DFT (r2SCAN) predicts that V4Au2CN (P-3m1) has a cell volume per atom of 12 Å³ per atom.
DFT (r2SCAN) gives TaVAl (Imma) a net spin moment of 0.0 μB/atom.
DFT (r2SCAN) gives Ti2Pd2GaBi (I-42d) a formation energy from the elements of -0.5 eV per atom.
DFT (r2SCAN) gives Ti6CP2 (C2/m) an unscreened Drude plasma frequency ħω_p of 3.00 eV, a smallest principal value of unscreened ħω_p of 2.14 eV, a lowest-energy plasmon of 19.76 eV, a solar absorptance of an opaque sample of 47 %, a daylight transmission at 10 nm thickness of 23 % and a width of the energy range where the principal components of Re ε differ in sign of 0.00 eV.
DFT (r2SCAN) predicts that CeCdSn2 (P4/mmm) has a cell volume per atom of 26 Å³ per atom.
r²SCAN+rVV10 gives KBa3US6 (R-3c) a zz component of the K electric-field-gradient tensor in its principal axis system of -2.86 ×10²¹ V/m², a K-site field-gradient asymmetry parameter of 0.00, a size of the K NMR quadrupolar coupling CQ of 4.16 MHz, a max. NQR freq. (K) of 2.08 MHz, a zz component of the Ba electric-field-gradient tensor in its principal axis system of -7.77 ×10²¹ V/m² and a Ba-site field-gradient asymmetry parameter of 0.15.
DFT (r2SCAN) gives Fe5ZnGa2 (I4/mmm) a L* of 80, an a* value of 0.00, a color parameter b* of 4 and a C*ab of 4.
r²SCAN+U predicts that Na2Co(CO3)2 (P-1) has a calculated band gap of 3.5 eV.
DFT (r2SCAN) predicts that LaFeRu (Imma) has a plasma frequency ωp of 2.37 eV, a root-mean-square Fermi velocity of 2.51 ×10⁵ m/s, a ρ0 × λ of 24.0 ×10⁻¹⁶ Ω m², a lowest Drude plasma frequency of 2.28 eV, a highest plasma frequency ωp in any direction of 2.53 eV and a ρ0λ along the best axis of 22.2 ×10⁻¹⁶ Ω m².
DFT (r2SCAN) gives Ba2Ru2As2N (C2/m) a plasma frequency ωp of 2.38 eV, a root-mean-square Fermi velocity of 3.22 ×10⁵ m/s, a ρ0 × λ of 30.5 ×10⁻¹⁶ Ω m², a lowest Drude plasma frequency of 1.38 eV, a highest plasma frequency ωp in any direction of 2.80 eV and a ρ0λ along the best axis of 23.3 ×10⁻¹⁶ Ω m².
DFT (r2SCAN) predicts that La3AgAl (C2/m) has a formation energy from the elements of -0.3 eV per atom.
r²SCAN shifted to the HSE06 gap predicts that NaBeVO4 (I-4) has a direct optical absorption onset E_onset at 1 μm⁻¹ of 5.35 eV, a calculated blueshift of the absorption onset from the bandgap of 0.07 eV, a direct optical absorption onset E_onset at 10 μm⁻¹ of 5.38 eV, an optical absorption coefficient for vertical transitions at a wavelength of 589 nm of 0.00 per μm and a theoretical maximum power conversion efficiency of a 0.5 μm thick solar cell from direct absorption of 0.0 %.